{"compound": "Mg3S2Se", "space_group": "#164", "system": "arsenic on the selenium site, 1 in 4", "method": "r2SCAN meta-GGA", "remark": "doubtful: it includes the strain energy of another functional's geometry", "energy of substitution [eV]": 2.6}